Simulation summary

At the HSE06, on the structure from r2SCAN+rVV10 level, BaCdSe₂ (space group #62) shows an electronic contribution to the relative permittivity at the HSE06 level of 6.01.
At the HSE06 hybrid DFT level, SrCaPb (space group Pnma) shows a calculated direct band gap of 0.64 eV.
At the r2SCAN meta-GGA level, BaAu₃Bi₃ (space group #59) shows a highest zone-centre vibrational wavenumber excluding the longitudinal-optical (LO) shift of 112 1/cm and a wavenumber of the softest optical phonon of -2 1/cm.
At the HSE06 hybrid DFT level, Li₃Zn₃Ti₆O₁₆ (space group #4) shows an enthalpy of formation of -2.7 eV atom⁻¹.
According to r2SCAN+U, BaLaSmCuO5 (space group Cmmm) (remark: 4f moments left out; the magnetic order is undecided) has a net magnetic moment μ of 0.1 Bohr magnetons per atom.
At the r2SCAN, with HSE06's ε∞ level, rubidium ozonide (space group #14) shows a total (electronic + ionic) dielectric constant of 5.
At the r2SCAN+rVV10 level, the (20-21) surface of hexagonal BaTiS3 (space group P63/mmc) shows a γ_surf of 0.6 J m-2.
According to linear response in r2SCAN, Ba₃Al₂Ge₃ (space group #189) (spin-orbit: if heavy) has an electron-phonon coupling strength of 0.371.
Experimentally, RbI (Fm-3m) has a shear modulus of 5.02 GPa (rock salt, 300 K, Hill average of measured single-crystal constants, ultrasonic pulse) and a Young's modulus of 13 GPa (polycrystal, 298 K). At the r2SCAN+rVV10 level, rock-salt RbI (space group Fm-3m) shows a G-modulus of 6 GPa and a Young's modulus of 15 GPa.
At the r2SCAN+U, with HSE06's ε∞ level, Fe2WO6 (space group Pbcn) shows a total (electronic + ionic) dielectric constant of 40.
According to r2SCAN meta-GGA, nickelskutterudite (NiAs₃) (space group #204) has an enthalpy of formation of -0.2 eV atom⁻¹.
At the perturbation theory (r2SCAN) level, Mg₂CdZn₂S₅ (space group #119) shows an AMSET input high-frequency relative permittivity of 4.7.
According to r2SCAN+DMFT at 600 K with a fixed double counting, MnFe₂Ga₃ (space group #123) (double counting: fixed, bands: r2scan, kelvin: 600) has a change in resistivity ρ on lowering the assumed scattering rate from Γ to Γ/10 of 6 %, a paramagnetic PF (DMFT, 600 K) of 0.1 μW/(cm K²) and a κel (DMFT, PM phase, T = 600 K) of 9.0 W m⁻¹ K⁻¹.
At the r2SCAN, from the optical spectrum level, Cr3MnGa2 (space group P4mm) shows a plasma frequency ωp of the free electrons of 2.89 eV.
According to a calculation of effective masses (r2SCAN on HSE06's structure, without spin-orbit coupling), GaAl3N4 (space group Pm) has a m*_DOS,e of 0.29 m_0, a hole DOS mass of 2.66 m_0, a direction-averaged hole mass of 1.68 m_0, a minimum energy separation to the next conduction band for states near the CBM of 1.93 eV, an effective electron mass mn* in the direction of lowest mass of 0.29 m_0 and an effective electron mass mn* in the direction of largest mass of 0.31 m_0.
At the r2SCAN meta-GGA level, a ThTiO₄(100) slab (space group #141) shows a γ_surf of 0.8 J m-2.
At the r2SCAN+D4 level, LaZrPt (space group P4/nmm) shows a free-carrier plasma frequency along the direction where it is highest of 4.38 eV, a resistivity scaling figure of merit ρ0 × λ of 13.7 10⁻¹⁶ Ω m², a (ρλ)_min (best transport axis) of 12.6 10⁻¹⁶ Ω m² and a ρλ along the worst axis of 14.4 10⁻¹⁶ Ω m².
According to r2SCAN+rVV10, a strontium hexafluorosilicate(101̄0) slab (space group #166) has a γ_surf of 0.5 J m-2.
At the r2SCAN+U level, Na₅Fe₃As₂O₁₀ (space group #1) shows a mass per unit volume of 4.46 g/cm3 and a formation energy with respect to competing phases of 141 meV atom⁻¹.
According to r2SCAN+rVV10, an Ag₂HgGeTe₄(105) slab (space group #121) (remark: perhaps lowered by a distortion) has a γ_surf of 0.4 J m-2.
According to r2SCAN meta-GGA, a SmGd₃Al₄O₁₂(001) slab (space group #6) has a γ_surf of 1.7 J m-2.
According to Boltzmann equation in the hybrid HSE06, HgZnO2 (space group R-3m) has a wave-like tunneling fraction of κL at 300 K from the Boltzmann transport equation with HSE06 of 3.15 %, an anisotropy factor κ_lat(max)/κ_lat(min) at T = 300 K from the BTE with the HSE06 hybrid functional of 2.11, a min. principal κL (300 K, BTE, HSE06) of 5.08 W m⁻¹ K⁻¹, a HSE06-BTE average phonon linewidth normalized by frequency at 300 K of 4.70 %, an average κL at 300 K (HSE06, BTE) of 6.96 W m⁻¹ K⁻¹ and a directionally averaged HSE06 κL at 300 K with 20 nm grains of 3.44 W m⁻¹ K⁻¹.
At the r2SCAN meta-GGA level, TmAcO3 (space group Pnma) shows a cell volume per atom of 15 Å3/atom.
According to r2SCAN meta-GGA, Cu₃GaSe₄ (space group #121) has a net magnetic moment μ of 0.0 Bohr magnetons per atom.